{"formula": "Hf3Co8Au", "sg": "R3m, No. 160", "xc": "MACE-MPA-0 (machine-learned potential)", "formation energy [eV/atom]": -0.32}